Computed values

4H-CSi, complex of O in an interstitial position and substitutional B on the C site, 4H polytype, charge -1, Cs symmetry, local vibrational mode: the 2nd highest of 2
functional: r²SCAN
remark: may lie within the host's longitudinal optical band
share of the mode's kinetic energy (on the defect's B): 0.49
share of the mode's kinetic energy (on the defect's O): 0.13
share of the mode's kinetic energy (on a Si 1.58 Å from the defect's O): 0.12
share of the mode's kinetic energy (on a Si 1.89 Å from the defect's B): 0.06
angle of the motion from the c axis (for the defect's B): 1 degrees